[r2SCAN+rVV10//rev-vdW-DF2] CH3OH* dissociation into CH3* and OH* on Ir(111) with 2.9 preadsorbed CH2CHCH2 per nm², A = 1.03 nm² (remark: not checked against measurements): reaction energy (each species adsorbed separately) = -0.37 eV
[r2SCAN on HSE06 geometries] AlN, nickel on the aluminum site, charge +1, spin 1, about C3v symmetry, nucleus: N with 1 Ni at 1.93 Å and 3 Al at 1.94 Å, 1.93 Å from the atom with the most spin (remark: may be spin-contaminated; in a test radical the isotropic part was over 25% off the all-electron value): isotropic ¹⁴N hyperfine coupling a = 1.83 MHz, axial ¹⁴N hyperfine coupling b (A∥ = a + 2b) = -3.36 MHz
[r2SCAN+rVV10] clean Si0.25Ge0.75(001)-(2×1) surface, band of the rock of AsH2 bonded to Si (one mode per cell) at the reacting site after the step AsH3(g) → AsH2* + H* (at the two atoms of one dimer (bare Si and bare Si)), simulation cell of 2.5 nm² (remark: the product may have lower forms): harmonic wavenumber = 631 cm-1, harmonic wavenumber with D in place of H = 462 cm-1
[LC-ωPBE-D3(BJ)/SMD//B3LYP-D4] aqueous SiH(SiH3)(OH)-H + OH⁻ reaction (Si-H cleavage, Si cluster model), plus 3 explicit H2O, etchant conc. 1 M, proceeding associatively (remark: this method missed its lab check): Gibbs energy of the reactant complex relative to the separated reactants (25 °C) = -6.5 kJ/mol, Gibbs energy of the first transition state relative to the separated reactants (Si-O forms, 25 °C) = 43.8 kJ/mol, Gibbs energy of the first intermediate relative to the separated reactants (adduct, 25 °C) = 19.0 kJ/mol, Gibbs energy of the second transition state relative to the separated reactants (Si-H breaks, 25 °C) = 47.6 kJ/mol, Gibbs energy of the second intermediate relative to the separated reactants (with the bond broken and a new group on the center, 25 °C) = 20.0 kJ/mol, Gibbs energy of the product complex relative to the separated reactants (25 °C) = -76.9 kJ/mol
[optB88-vdW//rev-vdW-DF2] step Mo(acac)3* → Mo(CH3C(O)CC(CH3)O)(acac)2* + H* on the (110) face of molybdenum precovered by 4.6 CH3 adsorbates per nm², 1.75 nm² cell, acac: acetylacetonate (remark: the same calculation in rev-vdW-DF2 missed its lab check on clean surfaces' barriers; any barrier to entering the layer is left out): energy of the transition state relative to the gas-phase reactant = -2.84 eV
[HSE06 (relaxed in HSE06) + transition-state theory with r2SCAN prefactors] hydrogen interstitial defect in amorphous In-Ga-Zn oxide of metal composition In:Ga:Zn = 1:4:1, site mean (remark: a learned potential made the glass; not checked against measurements; in r2SCAN it would probably ionise first at some sites): log10 of the lowest-barrier hop's rate per second (charge -1, H moves among the metals, at 100 °C) = 0.9
[HSE06-D3(BJ)//r2SCAN+rVV10 with a ωB97M-V cluster correction] otherwise H-passivated 4H-SiC (11-20) surface, reaction SiH2Cl* + H* → SiH2* + HCl(g) (elimination from an adsorbed fragment; the group's Cl leaves with the other site's H) at two bonded surface atoms (Si-SiH2Cl and C-H), simulation cell of area 1.07 nm² (remark: not checked against measurements; the reference surface relaxed to a lower form): reaction energy (to the separated products) = 3.09 eV, reaction energy (to the adsorbed products, before desorption) = 2.89 eV, desorption energy of the gaseous product = 0.20 eV
[HSE06 on r2SCAN geometries] amorphous indium zinc oxide with an atomic In:Zn ratio of 1:2, O atom (bonded to 2 In and 2 Zn; 3.63 Å from the defect) at an O vacancy (charge +2; the missing O was bonded to 2 In and 2 Zn; nearest metals Zn at 1.7 Å, In at 2.2 Å, In at 2.3 Å, Zn at 2.9 Å and Zn at 3.2 Å) (remark: such values missed their lab check; a learned potential made the glass; the sign means little, as η is near 1): quadrupole coupling C_Q of ¹⁷O = 1.89 MHz
[optB88-vdW//rev-vdW-DF2] SiH3N(CH3)2 on diazabutadiene-precovered (0.7 iPr-dad nm⁻²) Si-terminated CoSi2(111), 1.49 nm² cell, iPr-dad: 1,4-diisopropyl-1,4-diazabutadiene (remark: the same calculation in rev-vdW-DF2 missed its lab check on clean surfaces; it may split as it lands): adsorption energy (negative if bound) = -1.01 eV
[ωB97M-V//r2SCAN+rVV10] chlorinated rutile TiO2(110) (2.6 terminal Cl/nm², 2.6 bridging Cl/nm²), etch step *TiCl2 + *O + HF(g) + HF(g) → *TiCl2-F + *O-H + HF(g), where F is shared with Ti (HF splitting its H-F bond over TiCl2 and O, with a second HF as the proton's relay), initial bond lengths of one Ti at the site: Ti–O 1.83, 1.84, 1.96, 2.01 Å and Ti–Cl 2.47, 2.50 Å, 1.15 nm² cell (remark: not checked against measurements; includes the strain of a crowded layer; other bonds change too; sensitive to the slab's thickness; the product isn't quite the equation's): reaction energy (from the separated reactants to the separated products) = -0.57 eV, reaction energy (from the separated reactants to the adsorbed products, before desorption) = -1.55 eV, desorption energy of the gaseous product = 0.98 eV
[HSE06 on r2SCAN geometries] amorphous phase of InGaZnO4 (3 K/ps quench), nearest metal to an H on metal at an O vacancy holding one H (charge +1) (remark: such values missed their lab check; a learned potential made the glass; some sites include a lasting rearrangement of the glass): size of the quadrupole coupling C_Q of ⁷¹Ga (highest of 10 sites where that is Ga) = 22.9 MHz, scatter (1σ) of the size of the quadrupole coupling C_Q of ⁷¹Ga (over 10 sites where that is Ga) = 3.9 MHz
[HSE06 hybrid DFT] N_O near the interface of the SiO2-capped polar faces of Al0.25Ga0.75N, 1.1 Å into the a-SiO2 layer from interface 1 with the (0001) metal face of Al0.25Ga0.75N, bonded to 1 Al and 1 Si (remark: one site in one model; this method missed its lab check): isotropic N-14 hyperfine coupling of the atom with the most spin (charge state +2) = 40.3 MHz
[r2SCAN+rVV10] α-cristobalite SiO2(101) with 4.9 single silanols per nm², band of the O-H stretch of OH bonded to Hf and Zn (one mode per cell) at the reacting site after the step Hf-O-H* + ZnEt2 → Hf-O-ZnEt* + C2H6 (earlier: HfCl4 binds at O-H and loses Cl as HCl, then H2O replaces the grafted group's Cl with OH, releasing HCl (three times)), 1.6 nm² cell (remark: the product may have lower forms): mean length of the stretching bonds = 0.959 Å, Cartesian force constant between the bond's two atoms (along the bond) = 51.1 eV/Å²
[PBE0-D3(BJ)//ωB97X-D3(BJ)] gas-phase reaction Ru(acac)2(CO) + SiH3NHSiH3 → RuH(N(SiH3)2)(acac)2(CO), second reactant: a molecular model of an imide bridge; surface modeled: silicon nitride; acac: acetylacetonate (remark: not checked against measurements; a species has a lower, rearranged form; the path may end in a higher isomer of the product): reaction enthalpy at 298 K = 90.9 kJ/mol
[RPBE on r2SCAN geometries] NbSi2 in P6222, vacancy-mediated migration of copper, at a Si lattice site with a paired Si vacancy, rich limits bounded by the pure elements or by spontaneously forming vacancies, no competing compounds included (remark: the same calculation in r2SCAN missed its lab check; diffusion in real samples may be far faster): activation energy of diffusion with equilibrium vacancies (Nb-rich) = 2.30 eV, activation energy of diffusion with equilibrium vacancies (Si-rich) = 3.09 eV
[r2SCAN meta-GGA] SiGe (F-43m) with Zn on 1.56% of the Ge sites (3.7×10²⁰ cm⁻³), ordered alloy, periodic array of neutral dopants, at the undoped r2SCAN lattice, no spin-orbit coupling (remark: the same calculation in HSE06 missed its lab check; the mass is rough, as the band is strongly mixed): optical effective mass of the holes = 0.354 m_e, unscreened plasma energy = 1.69 eV